gaseous SbFCl⁻, singlet, anion of: chlorofluoroantimony; ωB97X-D3(BJ) (remark: a ground state's spin is unsure); Sb–F distance 1.988 Å; Sb–Cl distance 2.444 Å; Cl-Sb-F bond angle 95 °
gaseous SbF⁻, doublet, anion of: antimony monofluoride; ωB97X-D3(BJ); Sb–F distance 2.011 Å